MS1 predicts that zirconium on the hafnium site (ZrHf) in tetragonal Al1 Hf1 Ir2 Sr1 (I-4m2, #119) (1 in 5) (remark: doubtful: it includes the strain energy of another functional's geometry) has a substitution energy of 0.14 eV.